Simulation summary

According to HSE, CaPt₅Bi₆ (R32) has a ΔEf of -0.23 eV atom⁻¹.

At the HSE level, In3Al2Sb5 (R3m) shows a ΔEf of -0.24 eV atom⁻¹.

At the DFT-LDA level, Hf₄Se₃S₅ (P3m1) (remark: doubtful: it includes the strain energy of another functional's geometry) shows a ΔEf of -1.55 eV atom⁻¹.

At the MACE-MPA-0 (machine-learned potential) level, SrCa₄Bi₂O₂ (Pmm2) shows a ΔEf of -1.82 eV atom⁻¹.

According to DFT-LDA, Ba₃Hf₂PbO₉ (P-3m1) has a ΔEf of -3.16 eV atom⁻¹.

According to r²SCAN+D3(BJ)-ATM, CdZn₂SSe₂ (Cm) has a ΔEf of -0.85 eV atom⁻¹.

At the GGA-PBEsol level, Nb₃W₅ (Pmm2) shows a ΔEf of 0.07 eV atom⁻¹.

At the HSE level, NiCu2Sn4 (C2/m) shows a ΔEf of -0.09 eV atom⁻¹.